- HfAuAl (space group F4̄3m, #216), neutral Al_Au center, 48-atom host supercell: r²SCAN+D3(BJ)-ATM (remark: doubtful: the moment doesn't fit the electron count, so bands are partly filled on this k-mesh) total spin magnetic moment of the cell 1.25 Bohr magnetons, maximum atom-resolved spin moment 0.080 Bohr magnetons
- BaNiO3 (space group P63mc), Ta substituting for Ba, 1 in 6: TASK total spin magnetic moment of the cell 2.982 Bohr magnetons, maximum atom-resolved spin moment 0.896 Bohr magnetons
- CdFe₂O₄ (space group I4₁/amd, #141), neutral V_Cd center, 28-atom host supercell: BLYP total spin magnetic moment of the cell 0.004 Bohr magnetons, maximum atom-resolved spin moment 3.553 Bohr magnetons
- BaRhBiO₆ (space group P312, #149), neutral Biᵢ center, 27-atom host supercell: SCAN0 total spin magnetic moment of the cell 1 Bohr magnetons, maximum atom-resolved spin moment 0.687 Bohr magnetons
- V₅O₁₂ (space group P1, #1), neutral Liᵢ center, 34-atom host supercell: WC total spin magnetic moment of the cell 3 Bohr magnetons, maximum atom-resolved spin moment 0.819 Bohr magnetons
- beta-CuCNS (space group R3m, #160), I_S center, substituted fraction x = 1/8: DFT (PBEsol) total spin magnetic moment of the cell 1 Bohr magnetons, maximum atom-resolved spin moment 0.372 Bohr magnetons
- TaMnIrRh (space group I-4m2), neutral Mn vacancy, 32-atom cell: hybrid DFT (HSE06) (remark: doubtful) total spin magnetic moment of the cell 4.188 Bohr magnetons
- ZnPVO₅ (space group C2/c, #15), neutral Va_Zn center, 32-atom host supercell: DFT (r2SCAN) total spin magnetic moment of the cell 6 Bohr magnetons, maximum atom-resolved spin moment 1.273 Bohr magnetons
- MgTiCu₄ (space group P4/mmm, #123), neutral Mg_Ti center, 24-atom host supercell: DFT (PBEsol) (remark: doubtful) total spin magnetic moment of the cell 0.003 Bohr magnetons
- half-Heusler TiPtGe, Te_Ge center, doped with 25% tellurium: PBEsol+SOC (remark: doubtful: the moment doesn't fit the electron count, so bands are partly filled on this k-mesh) total spin magnetic moment of the cell 1.833 Bohr magnetons, maximum atom-resolved spin moment 0.445 Bohr magnetons, maximum absolute site-resolved orbital moment m_orb 0.029 Bohr magnetons
- hexagonal HgO, P_O center, substituted fraction x = 1/12: OFR2 total spin magnetic moment of the cell 1 Bohr magnetons, maximum atom-resolved spin moment 0.262 Bohr magnetons
- BaVSnF₆ (space group P1, #1), neutral Va_F center (site 5 of 6), 27-atom host supercell: DFT (PBEsol) total spin magnetic moment of the cell 8 Bohr magnetons, maximum atom-resolved spin moment 2.015 Bohr magnetons
- monazite-type LaVO₄, H_O center (site 1 of 4), substituted fraction x = 1/16: TASK total spin magnetic moment of the cell 1 Bohr magnetons, maximum atom-resolved spin moment 0.989 Bohr magnetons
- K2PbO3 (space group Cmc21), Sc substituting for Pb, 1 in 6: r²SCAN+rVV10 total spin magnetic moment of the cell 1 Bohr magnetons, maximum atom-resolved spin moment 0.723 Bohr magnetons
- Li₃CeSb₂ (space group P3̄m1, #164), Hg_Li center (7-fold site), substituted fraction x = 1/27: DFT (PBEsol) (remark: doubtful: the moment doesn't fit the electron count, so bands are partly filled on this k-mesh) total spin magnetic moment of the cell 8.739 Bohr magnetons, maximum atom-resolved spin moment 0.912 Bohr magnetons
- ordered Mg₀.₄Zn₀.₆S₀.₄Te₀.₆ (space group Cm, #8), neutral V_Zn center (site 2 of 3), 30-atom host supercell: DFT (r2SCAN) (remark: doubtful: the moment doesn't fit the electron count, so bands are partly filled on this k-mesh) total spin magnetic moment of the cell 0.748 Bohr magnetons, maximum atom-resolved spin moment 0.098 Bohr magnetons